Simulation summary

MgS [R3m] / r2SCAN / rms displacement at 298 K (Mg, c): 0.113 Å
CdCu2GeTeS3 [Cm, monoclinic] / r2SCAN / rms displacement at 298 K (Cu, a): 0.131 Å / rms displacement at 298 K (Cu, b): 0.131 Å / rms displacement at 298 K (Cu, c): 0.130 Å / rms displacement at 298 K (Cd, a): 0.119 Å / rms displacement at 298 K (Cd, b): 0.124 Å / rms displacement at 298 K (Cd, c): 0.130 Å
aluminum chromium sulfide Al2CrS4 [I-4, tetragonal] / r2SCAN / rms displacement at 298 K (Al, c): 0.106 Å / rms displacement at 298 K (Al, perpendicular to c): 0.101 Å / rms displacement at 298 K (Cr, c): 0.174 Å / rms displacement at 298 K (Cr, perpendicular to c): 0.098 Å / rms displacement at 298 K (S, c): 0.119 Å / rms displacement at 298 K (S, perpendicular to c): 0.105 Å
SnCdAsP [Cc, monoclinic] / r²SCAN+rVV10 / rms displacement at 298 K (Cd, a): 0.126 Å / rms displacement at 298 K (Cd, b): 0.126 Å / rms displacement at 298 K (Cd, c): 0.130 Å / rms displacement at 298 K (Sn, a): 0.102 Å / rms displacement at 298 K (Sn, b): 0.103 Å / rms displacement at 298 K (Sn, c): 0.098 Å
NbFeO3F [P2_1/m, monoclinic] / r²SCAN+U / rms displacement at 298 K (O, a): 0.098 Å / rms displacement at 298 K (O, b): 0.095 Å / rms displacement at 298 K (O, c): 0.081 Å / rms displacement at 298 K (F, a): 0.078 Å / rms displacement at 298 K (F, b): 0.102 Å / rms displacement at 298 K (F, c): 0.111 Å
Hg2MgSe2S [Cmc2_1, orthorhombic] / r²SCAN+rVV10 / rms displacement at 298 K (Mg, a): 0.141 Å / rms displacement at 298 K (Mg, b): 0.134 Å / rms displacement at 298 K (Mg, c): 0.131 Å / rms displacement at 298 K (Hg, a): 0.189 Å / rms displacement at 298 K (Hg, b): 0.198 Å / rms displacement at 298 K (Hg, c): 0.206 Å
Ag2HgSnTe3S [Cm] / r²SCAN+rVV10 / rms displacement at 298 K (Sn, a): 0.126 Å / rms displacement at 298 K (Sn, b): 0.127 Å / rms displacement at 298 K (Sn, c): 0.125 Å / rms displacement at 298 K (Te, a): 0.160 Å / rms displacement at 298 K (Te, b): 0.150 Å / rms displacement at 298 K (Te, c): 0.146 Å
copper iron indium sulfide Cu2FeInS4 [I-42m, tetragonal] / r2SCAN / rms displacement at 298 K (S, c): 0.097 Å / rms displacement at 298 K (S, perpendicular to c): 0.100 Å
InAlVF6 [P312] / r²SCAN+U / rms displacement at 298 K (F, c): 0.158 Å / rms displacement at 298 K (F, perpendicular to c): 0.132 Å
magnesium cadmium oxide MgCd4O5 [I-4, tetragonal] / r2SCAN / rms displacement at 298 K (Mg, c): 0.094 Å / rms displacement at 298 K (Mg, perpendicular to c): 0.095 Å / rms displacement at 298 K (Cd, c): 0.110 Å / rms displacement at 298 K (Cd, perpendicular to c): 0.111 Å / rms displacement at 298 K (O, c): 0.105 Å / rms displacement at 298 K (O, perpendicular to c): 0.106 Å
SrAg2SiSeS3 [P1] / r2SCAN / rms displacement at 298 K (Si, a): 0.098 Å / rms displacement at 298 K (Si, b): 0.097 Å / rms displacement at 298 K (Si, c): 0.099 Å / rms displacement at 298 K (Se, a): 0.120 Å / rms displacement at 298 K (Se, b): 0.120 Å / rms displacement at 298 K (Se, c): 0.111 Å
HgCu2GeTe2Se2 [C2, monoclinic] / r²SCAN+rVV10 / rms displacement at 298 K (Cu, a): 0.140 Å / rms displacement at 298 K (Cu, b): 0.134 Å / rms displacement at 298 K (Cu, c): 0.133 Å / rms displacement at 298 K (Hg, a): 0.147 Å / rms displacement at 298 K (Hg, b): 0.151 Å / rms displacement at 298 K (Hg, c): 0.153 Å
lithium zinc tin sulfide Li2ZnSnS4 [Pc, monoclinic] / r2SCAN / rms displacement at 298 K (Li, a): 0.146 Å / rms displacement at 298 K (Li, b): 0.143 Å / rms displacement at 298 K (Li, c): 0.142 Å / rms displacement at 298 K (Zn, a): 0.116 Å / rms displacement at 298 K (Zn, b): 0.114 Å / rms displacement at 298 K (Zn, c): 0.119 Å
KH2PO3S [Cm] / r2SCAN / rms displacement at 298 K (P, a): 0.108 Å / rms displacement at 298 K (P, b): 0.106 Å / rms displacement at 298 K (P, c): 0.107 Å / rms displacement at 298 K (O, a): 0.139 Å / rms displacement at 298 K (O, b): 0.129 Å / rms displacement at 298 K (O, c): 0.131 Å
SnBaTeO6 [P312, trigonal] / r2SCAN / rms displacement at 298 K (Ba, c): 0.079 Å / rms displacement at 298 K (Ba, perpendicular to c): 0.101 Å / rms displacement at 298 K (Sn, c): 0.087 Å / rms displacement at 298 K (Sn, perpendicular to c): 0.065 Å / rms displacement at 298 K (Te, c): 0.080 Å / rms displacement at 298 K (Te, perpendicular to c): 0.062 Å
calcium scandium aluminum sulfide Ca2ScAlS5 [Cmc2_1, orthorhombic] / r2SCAN / rms displacement at 298 K (Ca, a): 0.092 Å / rms displacement at 298 K (Ca, b): 0.124 Å / rms displacement at 298 K (Ca, c): 0.126 Å / rms displacement at 298 K (Sc, a): 0.081 Å / rms displacement at 298 K (Sc, b): 0.088 Å / rms displacement at 298 K (Sc, c): 0.097 Å
magnesium rhodium iridium oxide Mg2RhIrO6 [R3, rhombohedral] / r2SCAN / rms displacement at 298 K (Mg, c): 0.075 Å / rms displacement at 298 K (Mg, perpendicular to c): 0.071 Å / rms displacement at 298 K (Rh, c): 0.052 Å / rms displacement at 298 K (Rh, perpendicular to c): 0.051 Å / rms displacement at 298 K (Ir, c): 0.050 Å / rms displacement at 298 K (Ir, perpendicular to c): 0.049 Å
gallium selenide GaSe2 [P1, triclinic] / r²SCAN+rVV10 / rms displacement at 298 K (Ga, a): 0.114 Å / rms displacement at 298 K (Ga, b): 0.116 Å / rms displacement at 298 K (Ga, c): 0.118 Å / rms displacement at 298 K (Se, a): 0.120 Å / rms displacement at 298 K (Se, b): 0.121 Å / rms displacement at 298 K (Se, c): 0.114 Å
Ag2In2Te3S [C2] / r²SCAN+rVV10 / rms displacement at 298 K (Ag, a): 0.190 Å / rms displacement at 298 K (Ag, b): 0.184 Å / rms displacement at 298 K (Ag, c): 0.200 Å / rms displacement at 298 K (In, a): 0.130 Å / rms displacement at 298 K (In, b): 0.138 Å / rms displacement at 298 K (In, c): 0.139 Å
SnCdAg2Te2Se2 [Fmm2, orthorhombic] / r²SCAN+rVV10 / rms displacement at 298 K (Ag, a): 0.229 Å / rms displacement at 298 K (Ag, b): 0.204 Å / rms displacement at 298 K (Ag, c): 0.225 Å / rms displacement at 298 K (Cd, a): 0.164 Å / rms displacement at 298 K (Cd, b): 0.162 Å / rms displacement at 298 K (Cd, c): 0.178 Å
Cu2HgGeTe3S [Cm] / r²SCAN+rVV10 / rms displacement at 298 K (S, a): 0.106 Å / rms displacement at 298 K (S, b): 0.109 Å / rms displacement at 298 K (S, c): 0.101 Å
TlCuPO4 [C2/c] / r2SCAN / rms displacement at 298 K (P, a): 0.100 Å / rms displacement at 298 K (P, b): 0.094 Å / rms displacement at 298 K (P, c): 0.092 Å / rms displacement at 298 K (O, a): 0.130 Å / rms displacement at 298 K (O, b): 0.122 Å / rms displacement at 298 K (O, c): 0.113 Å
SrBi2O6Te [R3, rhombohedral] / r2SCAN / rms displacement at 298 K (Sr, c): 0.125 Å / rms displacement at 298 K (Sr, perpendicular to c): 0.103 Å / rms displacement at 298 K (Bi, c): 0.111 Å / rms displacement at 298 K (Bi, perpendicular to c): 0.095 Å / rms displacement at 298 K (Te, c): 0.113 Å / rms displacement at 298 K (Te, perpendicular to c): 0.103 Å
silver vanadium oxide AgV2O6 [P-1, triclinic] / r2SCAN / rms displacement at 298 K (Ag, a): 0.085 Å / rms displacement at 298 K (Ag, b): 0.078 Å / rms displacement at 298 K (Ag, c): 0.073 Å / rms displacement at 298 K (V, a): 0.065 Å / rms displacement at 298 K (V, b): 0.067 Å / rms displacement at 298 K (V, c): 0.069 Å
BeAg2SiS4 [I-4, tetragonal] / r2SCAN / rms displacement at 298 K (Ag, c): 0.165 Å / rms displacement at 298 K (Ag, perpendicular to c): 0.147 Å / rms displacement at 298 K (Be, c): 0.107 Å / rms displacement at 298 K (Be, perpendicular to c): 0.105 Å / rms displacement at 298 K (Si, c): 0.089 Å / rms displacement at 298 K (Si, perpendicular to c): 0.087 Å
HgPb2O2Cl2 [C2/m, monoclinic] / r²SCAN+rVV10 / rms displacement at 298 K (Pb, a): 0.139 Å / rms displacement at 298 K (Pb, b): 0.118 Å / rms displacement at 298 K (Pb, c): 0.117 Å / rms displacement at 298 K (Hg, a): 0.102 Å / rms displacement at 298 K (Hg, b): 0.117 Å / rms displacement at 298 K (Hg, c): 0.127 Å
AgMgGaTe3 [Cm] / r²SCAN+rVV10 / rms displacement at 298 K (Ga, a): 0.127 Å / rms displacement at 298 K (Ga, b): 0.128 Å / rms displacement at 298 K (Ga, c): 0.127 Å / rms displacement at 298 K (Te, a): 0.129 Å / rms displacement at 298 K (Te, b): 0.136 Å / rms displacement at 298 K (Te, c): 0.127 Å
strontium calcium tungsten oxide SrCa2WO6 [R3, rhombohedral] / r2SCAN / rms displacement at 298 K (Sr, c): 0.091 Å / rms displacement at 298 K (Sr, perpendicular to c): 0.087 Å / rms displacement at 298 K (Ca, c): 0.092 Å / rms displacement at 298 K (Ca, perpendicular to c): 0.084 Å / rms displacement at 298 K (W, c): 0.071 Å / rms displacement at 298 K (W, perpendicular to c): 0.063 Å
Ta9NbO25 [I-4] / r2SCAN / rms displacement at 298 K (Ta, perpendicular to c): 0.058 Å
CuAlGeS4 [I-4] / r2SCAN / rms displacement at 298 K (Cu, c): 0.123 Å / rms displacement at 298 K (Cu, perpendicular to c): 0.115 Å / rms displacement at 298 K (Al, c): 0.086 Å / rms displacement at 298 K (Al, perpendicular to c): 0.096 Å / rms displacement at 298 K (Ge, c): 0.086 Å / rms displacement at 298 K (Ge, perpendicular to c): 0.084 Å
SnCdGeAsP [P1, triclinic] / r2SCAN / rms displacement at 298 K (P, a): 0.097 Å / rms displacement at 298 K (P, b): 0.104 Å / rms displacement at 298 K (P, c): 0.105 Å
MgZn3S4 [Pm] / r2SCAN / rms displacement at 298 K (Mg, a): 0.109 Å / rms displacement at 298 K (Mg, b): 0.106 Å / rms displacement at 298 K (Mg, c): 0.105 Å / rms displacement at 298 K (Zn, a): 0.104 Å / rms displacement at 298 K (Zn, b): 0.105 Å / rms displacement at 298 K (Zn, c): 0.105 Å